Simulation summary

Within DLPNO-CCSD(T)/CBS//B3LYP-D4 plus ωB97M-V/SMD solvation, the aqueous wet-etch step in which water, with help from NH3, breaks the Si-C bond of the low-k OSG model Si(OH)2F-CH3 (3 additional explicit H₂O, etchant at 1 mol L⁻¹, associative reaction path) (remark: this method missed its lab check) is found to have a Gibbs energy of activation at 25 °C taken as the largest increase from the reactants or any preceding minimum of 161.1 kJ mol⁻¹ and a log10 of the reaction rate per bond in 1/s from the Eyring equation at 25 °C with 1 M etchant of -15.4.

SiH4* + Br* → SiH3* + HBr* on Mo/Si-terminated tetragonal MoSi2(110) was studied in harmonic transition-state theory on optB88-vdW//rev-vdW-DF2 (remark: the same calculation in rev-vdW-DF2 missed its lab check on barriers), where its log₁₀(k1/s⁻¹), forward step, per site with θ = 1 for each adsorbed reactant, T = 200 °C equals -0.6, its log₁₀(k1/s⁻¹), forward step, per site with θ = 1 for each adsorbed reactant, T = 300 °C equals 1.7, its log₁₀(k1/s⁻¹), forward step, per site with θ = 1 for each adsorbed reactant, T = 400 °C equals 3.4 and its log₁₀(k_−1/s⁻¹), reverse step, per site with θ = 1 for each reacting adsorbate, T = 300 °C equals 12.7.

Mg-substituted GaAlAs2 (P-4m2, 12.5% of the Ga sublattice, dopant concentration 1.4×10²¹ cm⁻³) (neutral dopants arranged periodically in an ordered alloy, fixed undoped r2SCAN cell, without spin-orbit interaction) was studied in HSE06 on r2SCAN geometries (remark: not checked against measurements), where its free holes per dopant equals 1 and its calculated EC − EV of the undoped host equals 1.824 eV.

one N atom on free-standing monolayer h-BN with a four-atom hole (one N and its three neighbours) was studied in r2SCAN+rVV10 (remark: not checked against measurements; roughly relaxed, and needn't be a minimum or a saddle), where its energy with respect to the isolated atom, constrained at the neck of the widest channel equals 0.53 eV.

A chlorine–lanthanum defect pair (Cl(O)–La(Zr)) in m-zirconia (charge -1, spin 1/2, on the O site with 3 Zr at a mean 2.09 Å, about C1 symmetry, nucleus: O with 4 Zr at 2.13 to 2.30 Å, 3.76 Å from the atom with the most spin) was studied in PBEsol on HSE06 geometries, where its Fermi contact hyperfine coupling a_iso of ¹⁷O equals 0.01 MHz, its axial component of the ¹⁷O hyperfine tensor, (A∥ − A_iso)/2 equals -2.36 MHz, its ¹⁷O CQ equals -0.42 MHz and its spin density integrated over the atom's Voronoi cell equals 0.023 electrons.

Within rev-vdW-DF2, the reaction Al(iPr-amd)(C2H5)2* → Al(C2H5)2* + iPr-amd* on Al-terminated Ni2Al3(10-11) (iPr-amd: N,N'-diisopropylacetamidinate) (remark: this method missed its lab check; no saddle was found on the path) is found to have a peak energy of the proposed reaction pathway with respect to the adsorbed reactant of 0.68 eV and an energy of the highest point on the proposed path relative to the gas-phase reactant of -1.08 eV.

The removal of one surface atom as NH3(g) on initially bare NbN(100), after adsorbing 7.7 H per nm² (0.78 nm² cell) was studied in rev-vdW-DF2//r2SCAN+rVV10 (remark: not checked against measurements; a rebuilt layer, which a real surface needn't reach; an upper bound), where its lowest removal energy found among the sites, with any ligands supplied by the surface equals 1.37 eV.

the breaking of the Hf-O bond by H3PO4(aq) in hafnium silicate modeled as the cluster Hf(OSiH3)2(OH)-OSiH3 (extra explicit waters: 3, etchant: 1 M, path: new group binds to the metal first) was studied in LC-ωPBE-D3(BJ)/SMD//B3LYP-D4 (remark: this method missed its lab check; includes the metal's uptake of water; the metal may hold too few waters; forms with a further bridge, which can be much lower, were left out), where its ΔG of the product complex vs. separated reactants (25 °C) equals -61.5 kJ mol⁻¹.

Within r2SCAN ΔSCF on r2SCAN+rVV10 geometries, a surface Ru atom (bonded to O and 9 Ru, and to Zn of the adsorbate; 1.2 Å below the adsorbate-free surface's top heavy atom) beside intact adsorbed ZnEt2 on Ru(0001), with a quarter layer of O in hcp hollows (2×2) (coverage 0.57 per nm²) (remark: its lab check passed, but had no case like this; at best metastable, as a reacted form is lower) is found to have a binding energy of the Ru 3d5/2 photoemission line (zero at the Fermi level, calibrated using one measured line) of 279.99 eV, an EB(Ru 3d5/2) − EB(substrate Ru 3d5/2) of -0.01 eV, a Ru 3d5/2 core-level shift excluding final-state screening, relative to the same line of the substrate of 0.06 eV and a Ru 3d5/2 final-state shift vs. the substrate line of -0.07 eV.

A Sn atom (bonded to 4 Cl, and to O of the surface) of intact adsorbed SnCl4 on (101)-oriented α-cristobalite SiO2 with surface concentrations of 2.4 × 10¹⁴ OSi(CH3)3/cm² and 2.4 × 10¹⁴ OH/cm² (coverage 0.61 × 10¹⁴ cm⁻²) was studied in r2SCAN+rVV10 (remark: one of several forms of this termination), where its min. Sn-Cl bond distance equals 2.31 angstrom, its longest Sn–Cl bond equals 2.34 angstrom, its tin–oxygen bond distance to the surface equals 2.40 angstrom and its height above the topmost non-hydrogen atom of the adsorbate-free surface equals -1.2 angstrom.

Within RPBE on r2SCAN+rVV10 geometries, a shorted capacitor of tetragonal (P4mm) BaTiO3 (001) between RuO2-ended SrRuO3(001) electrodes (17 cation planes thick, ending in BaO, cubic perovskite SrRuO3 strained to fit the film, abrupt single-domain model, with La in place of all the outermost cations at its top interface, polarized away from the top interface, reached by spontaneous reversal from the opposite polarity) (remark: not checked against measurements; sensitive to spin; a band edge is near the Fermi level in r2SCAN+rVV10, so carriers may spill into the film; sensitive to spin in the reference capacitor) is found to have a shift of the top interface's electron barrier from the stoichiometric interface's (with the stoichiometric capacitor polarized the opposite way) of 0.11 eV.

An O atom (bonded to 3 Ga; 2.99 Å from the defect) at an O vacancy holding one H (charge +1; as H on metal; the missing O was bonded to 3 Ga and 1 Zn; nearest metals Ga at 1.7 Å, Ga at 2.1 Å, Ga at 2.3 Å, Zn at 2.8 Å and Ga at 3.5 Å) in non-crystalline Ga-Zn oxide of metal composition Ga:Zn = 5:1 was studied in HSE06 on r2SCAN geometries (remark: such values missed their lab check; a learned potential made the glass), where its ¹⁷O NMR quadrupolar coupling parameter C_Q equals 3.92 MHz.